[PBE0-D3(BJ)/SMD//B3LYP-D4] F⁻-induced cleavage of the Si-C bond of SiF3-CH2NH2 in water (cluster model of an as-deposited or plasma-treated low-k film), associative pathway, 3 additional explicit waters, etchant concentration 1 mol/L (remark: this method missed its lab check; no saddle was found, so a constrained structure stands in for it): relative Gibbs energy of TS1 (Si-O bond forming and H transfer, 25 °C, separated reactants taken as zero) = 42.5 kJ/mol
[HSE06 (partly with r2SCAN force constants) + T-matrix and Boltzmann transport] rhombohedral GaInZnO4 (R3m), point defect Gd(Zn), ordered model, q = +1, n_def = 1×10²⁰ cm⁻³, without phonon-carrier scattering (remark: the same calculation in r2SCAN missed its lab check on dopants that give free carriers; the defect's scattering is probably a little low; the real, disordered material conducts heat much less well): lattice thermal conductivity perpendicular to the c axis at 300 K = 19.1 W/(m·K), lattice thermal conductivity along the c axis at 300 K = 13.0 W/(m·K)
[HSE06] zinc-blende GaAs (F-43m), Ga on As's site next to Si on As's site, charge 0, spin 1/2, about C1 symmetry, nucleus: Ga with 3 As at 2.42 to 2.49 Å and 1 Ga at 2.50 Å, 2.5 Å from the atom with the most spin (remark: sensitive to the k-mesh; the isotropic part lacks core polarization): ⁶⁹Ga isotropic hyperfine coupling = 169 MHz, axial hyperfine coupling constant b of ⁶⁹Ga (with A∥ = a + 2b) = 33.1 MHz
[r2SCAN] cubic AlSc (Pm-3m), isolated 4.06 nm thick (110) slab, 17 atomic layers thick, [1-10] transport direction, T = 300 K (remark: not checked against measurements): ballistic electrical conductance per unit width with a rigid -0.2 eV shift of the Fermi level = 19.2 G₀/nm, ballistic electrical conductance per unit width with a rigid -0.1 eV shift of the Fermi level = 18.7 G₀/nm, ballistic electrical conductance per unit width with a rigid +0.1 eV shift of the Fermi level = 18.9 G₀/nm, ballistic electrical conductance per unit width with a rigid +0.2 eV shift of the Fermi level = 20.7 G₀/nm
[B2GP-PLYP-D3(BJ)//ωB97X-D3(BJ)] gas-phase dissociation MoO2H(iPr-amd) → MoO2H + iPr-amd, iPr-amd: N,N'-diisopropylacetamidinato (remark: not checked against measurements): bond cleavage energy at 0 K = 4.97 eV
[HSE06 on r2SCAN geometries] a-In–Ga–Zn–O with cation ratio In:Ga:Zn = 10:1:1, In atom (bonded to 5 O; 3.95 Å from the defect) (the lower in coupling of 2 such) at an O vacancy (charge +2; the missing O was bonded to 4 In; nearest metals In at 2.1 Å, In at 2.4 Å, In at 2.4 Å, In at 2.7 Å and In at 3.6 Å) (remark: such values missed their lab check, which had only other elements; a learned potential made the glass): ¹¹⁵In quadrupolar coupling constant C_Q = -240 MHz
[r2SCAN+rVV10 on rescaled r2SCAN geometries] cubic CoSi (P213), V_Co–P complex, P coordination: 6 Co + 4 Si, one Si shifted from Si site to Co site, includes vacancy creation, P source: PH3 (H2 evolved), reference for removed Co: pure element (remark: not checked against measurements): E_sol (no ZPE) = 3.63 eV, dissolution energy with r2SCAN zero-point correction = 3.45 eV
[DD-RSH-CAM + a hydrogenic model with r2SCAN's band mass] rhombohedral Bi2Se3, point defect Cl(Se), Wyckoff 6c, CN = 3 (Bi), d_avg = 2.85 Å (remark: spin-orbit coupling matters here, and is left out; this method missed its lab check): donor level (0/+1) above E_v = 0.75 eV, donor level (0/+1) below E_c = 0.00 eV
[HSE06] O vacancy with added H and F near the interface of SiO2 on Si0.75Ge0.25(001) strained to Si, d_int = 0.3 Å (in Si0.75Ge0.25, from interface #1) (remark: one site in one model; shallow levels aren't counted): sole stable charge state within the Si0.75Ge0.25 band gap = 0.00 e
[r2SCAN] amorphous oxide of In and Ga in the atomic ratio 1:5, In atom (neighbours O at 2.07, 2.15, 2.17 and 2.28 Å; H at 1.80 Å; nearest metal Ga at 2.95 Å; 1.8 Å from the defect) at an O vacancy holding one H (charge 0; as H on metal; the missing O was bonded to 1 In and 2 Ga; nearest metals Ga at 1.7 Å, In at 1.9 Å, Ga at 2.3 Å, Ga at 3.3 Å and In at 3.4 Å) (remark: not checked against measurements; a learned potential made the glass; this method's Ga and In couplings were 30 to 70% too small in two measured radicals; the isotropic part lacks core polarization; this form is never the stable one in HSE06): ¹¹⁵In isotropic hyperfine coupling constant = -364 MHz, smallest-magnitude principal value of the ¹¹⁵In hyperfine tensor = -292 MHz, middle eigenvalue of the In-115 hyperfine matrix (ordered by magnitude) = -397 MHz, strongest principal hyperfine coupling to the indium-115 nucleus = -404 MHz
[PBEsol on HSE06 geometries] 3C-SiC, point defect Fe(Si), 3C polytype, charge +2, spin 1, about Td symmetry, nucleus: Fe with 4 C at 1.91 Å, part of the defect and with the most spin (remark: transition-metal guests' couplings missed their lab check; may be spin-contaminated; the orbital term is left out, and may be large): isotropic component of the ⁵⁷Fe A tensor = -8.49 MHz, anisotropic ⁵⁷Fe hyperfine coupling constant b (A∥ = a + 2b) = 0.00 MHz
[optB86b-vdW on r2SCAN geometries] trigonal Ta2N (P-31m), solute V atoms, Δμ_i ≤ 0 and vacancy E_f ≥ 0 as the only bounds on the rich limits, no limits from other compounds (remark: not checked against measurements): equilibrium interstitial diffusion activation energy Q in the Ta-rich limit, measured from its lowest-energy site = 6.80 eV, equilibrium interstitial diffusion activation energy Q in the N-rich limit, measured from its lowest-energy site = 8.35 eV
[HSE06] monoclinic Al3YN4 (Cm), point defect K(Y), alloy with ordered site occupancies (remark: this charge state isn't settled): K–N nearest-neighbour bond length for charge +4 = 2.57 Å, off-center distance of the K dopant, charge state +4 = 1.80 Å, K–N nearest-neighbour bond length for charge +3 = 2.48 Å, off-center distance of the K dopant, charge state +3 = 0.43 Å, K–N nearest-neighbour bond length for charge +1 = 2.30 Å, off-center distance of the K dopant, charge state +1 = 0.30 Å
[B3LYP-D4/C-PCM] first TS in the aqueous-phase, H3PO4-promoted hydrolysis of the Si-Ge bond of SiGe modeled as the cluster SiH(OH)2-GeH3, 3 further explicit waters, etchant at 1 mol/L, associative path; at this point: Si-O forms and H transfer: length of the Si–Ge bond to the leaving group = 2.415 Å, abs(ν_imag) = 641 cm-1, d(Si–O) of the forming bond = 1.893 Å, ∠(incoming group···central atom–leaving group) = 90 °
[optB88-vdW on rev-vdW-DF2 geometries] unpassivated (110) face of rutile-structured TiO2, ordered monolayer of the amine C4H11N (R-NH2 → RNH2*, R = butyl), coverage 3.49 molecules nm⁻², 2 per surface cell (remark: this kind of calculation missed its lab check; sensitive to the slab's thickness; such changes were mostly too negative): coating-induced work function change Δφ from the vacuum level shift under flat-band conditions = -2.08 eV
[PBE0-D3(BJ) on r2SCAN+rVV10 geometries] a-GeSe2, one CH4 molecule, single-cell bottleneck, center-to-nearest-atom distance 2.13 Å in the pristine glass, closest approach 2.56 Å between H and Se (remark: not checked against measurements; a learned potential made the glass): permeation energy barrier ΔE_perm (top of the easiest pathway through the glass, with the free gas as zero) = 0.74 eV, diffusion activation energy E_D (maximum along the most favourable pathway through the glass, measured from the most stable site) = 1.04 eV
[transition-state theory with Eckart tunneling on ωB97M-V//ωB97X-D3(BJ)] gas-phase oxidative-addition pathway from RhCl(PF3) + CH3OH to RhH(CH3O)Cl(PF3) (remark: this method missed its lab check on rates; needs a change of spin, so may be far slower; another path, which needs no crossing of spins, may set the rate; may be far slower at low pressure): decadic logarithm of the fraction of reactive collisions for the singlet pathway in the infinite-pressure limit at 100 °C = -9.6, decadic logarithm of the fraction of reactive collisions for the singlet pathway in the infinite-pressure limit at 200 °C = -8.9, decadic logarithm of the fraction of reactive collisions for the singlet pathway in the infinite-pressure limit at 300 °C = -8.3, decadic logarithm of the fraction of reactive collisions for the singlet pathway in the infinite-pressure limit at 400 °C = -7.9
[ωB97M-V/SMD//B3LYP-D4] the aqueous oxidation of the Si-Si bond of SiF-Si across the dimer of a nine-atom cage cut from Si(100) and capped with H (a cluster model of silicon) by HO2⁻, 3 further explicit waters, etchant at 1 mol/L, multistep oxidation (remark: this method missed its lab check; rough, as its top isn't a saddle): gas-phase electronic energy component of the Gibbs free energy of activation at 25 °C = -68.9 kJ/mol, continuum solvation component of the Gibbs free energy barrier at 25 °C = 41.7 kJ/mol, ΔZPVE term in ΔG‡ (25 °C) = 2.1 kJ/mol, finite-temperature enthalpy correction to the Gibbs free energy barrier (without ZPVE) at 25 °C = 3.1 kJ/mol, entropic barrier −TΔS‡ at 25 °C = 48.1 kJ/mol
[r2SCAN on HSE06 geometries] monoclinic HfO2 (P21/c), N(O)-Ti(Hf) associate, charge +2, spin 1/2, on the O site with 3 Hf at a mean 2.08 Å, about C1 symmetry, nucleus: Hf with 7 O at 2.06 to 2.26 Å, 3.1 Å from the atom with the most spin (remark: hardly checked against measurements for such a metal; the isotropic part lacks core polarization): isotropic hyperfine coupling constant of ¹⁷⁷Hf = 19.9 MHz, axial part (A∥ − A_iso)/2 of the ¹⁷⁷Hf hyperfine tensor = 1.64 MHz
[rev-vdW-DF2] reaction WOCl4(g) + 3 SiH(CH3)3(g) → W(s) + 5/2 SiCl(CH3)3(g) + 1/2 SiCl3CH3(g) + CO(g) + 3 H2(g) (remark: this method missed its lab check, putting depositions too far uphill): reaction energy without zero-point or thermal corrections = -0.02 eV, Gibbs free energy of reaction at 200 °C and 1 bar partial pressure of each gas = -2.07 eV, Gibbs free energy of reaction at 300 °C and 1 bar partial pressure of each gas = -2.42 eV, Gibbs free energy of reaction at 400 °C and 1 bar partial pressure of each gas = -2.78 eV
[PBEsol] diffusion of Ir along the fcc Rh Σ5 (310)[001] symmetric tilt GB (remark: the same calculation in r2SCAN missed its lab check; may depend on the cell's width): barrier to iridium migration by an interstitial or interstitialcy mechanism along [1-30] = 0.48 eV
[HSE06 on r2SCAN geometries] amorphous oxide of Ga and Zn in the atomic ratio 1:1, O atom (bonded to 2 Ga and 2 Zn; 2.98 Å from the defect) at an O vacancy holding one H (charge +1; as H on metal; the missing O was bonded to 2 Ga and 1 Zn; nearest metals Ga at 1.8 Å, Zn at 2.0 Å, Ga at 3.1 Å, Ga at 3.5 Å and Zn at 3.6 Å) (remark: such values missed their lab check; a learned potential made the glass): ¹⁷O quadrupolar coupling constant C_Q = 2.22 MHz
[ωB97M-V/SMD//B3LYP-D4 with no outer waters] the aqueous half-reaction [VO2F(OH)]⁻ + H2O + H⁺ + e⁻ ⇌ [VOF(OH)2(H2O)]⁻ (remark: this method missed its lab check; the method's mean absolute error on like measurements is 0.49 V): E°_red (vs. SHE) = 0.45 V
[rev-vdW-DF2 with spin-orbit coupling] antiparallel (AP) GaSe-type AlS bilayer, stacked AbbA BaaB from bottom to top, stacking notation starts at the bottom, capitals mark anions (remark: not checked against measurements): highest valence-band energy minus the top-side vacuum energy, at 0.27 of the way from the Γ point to the K point = -6.213 eV, VBM weight on layer 1 from the bottom = 50 %, VBM weight on layer 2 from the bottom = 50 %, M-point conduction-band minimum (CBM) measured from the upper-surface vacuum level = -4.420 eV, proportion of the conduction-band-edge state localised in layer 1 from the bottom = 50 %, proportion of the conduction-band-edge state localised in layer 2 from the bottom = 50 %